Calculated properties

compound & symmetry & system & method & electron affinity [eV] & experiment \\
\hline
CsLiTeO4 & I-4 & (100) surface, 6.0 Å film & PBE+D3(BJ) & 2.61 & - \\
rhombohedral AlAs2B & R3m & (11-20)-oriented surface, t_film = 5.5 Å & PBE0@PBE & 3.41 & - \\
tetragonal HfO6Sr2Ti & I4/m & (100)-oriented surface, t_film = 5.7 Å & DFT-PBE & 1.84 & - \\
rhombohedral GeSi3 & R3m & (11-20)-oriented surface, 5.8 Å layer with hydrogen surface passivation & DFT-r2SCAN & 3.20 & - \\
PdSeS & Pca21 & (100) surface, 5.8 Å film & DFT-r2SCAN & 4.73 & - \\
M'-type O4TaY & - & (010)-oriented surface, t_film = 5.4 Å & HSE06@PBE & 2.26 & - \\
cubic Cu2O & Pn-3m & (111)-oriented surface, t_film = 9.8 Å & DFT-PBEsol & 4.28 & Cu2O (Pn-3m): electron affinity 3.1 eV (approximate value) \\
rhombohedral BrKO3 & R3m & (11-20)-oriented surface, t_film = 8.9 Å & r2SCAN+D3(BJ)-ATM & 2.18 & - \\